HISS gives Ru8GeSi7 (P4/mmm) a density of states within about 0.4 eV of the Fermi level of 0.114 states/eV per atom.
rVV10 predicts that CdZnI4 (P-4m2) has a theoretical widest gap near the Fermi level of 1.781 eV and a theoretical gap between filled and empty levels of 1.781 eV.